* trigonal Be3Cu5S6Se2 (P3m1): DFT-r2SCAN volume 16.8 Å³ per atom
* monoclinic KAgZn3O4 (Cm): r2SCAN+rVV10 volume 13.3 Å³ per atom